Computed values

An O atom (bonded to 4 Zn; 3.26 Å from the defect) at interstitial H (charge -1; as a hydroxyl; nearest metals Zn at 2.5 Å, Zn at 2.5 Å, Zn at 2.8 Å, Zn at 2.9 Å and Ga at 3.0 Å) in Ga-Zn-O in the amorphous phase (Ga:Zn at. ratio 1:5) was studied in LAK on r2SCAN geometries (remark: such values missed their lab check; a learned potential made the glass; metals trap two of the electrons, and in HSE06 such forms are almost never as stable as charge +1; includes a lasting rearrangement of the glass), where its oxygen-17 quadrupolar coupling C_Q equals 2.10 MHz.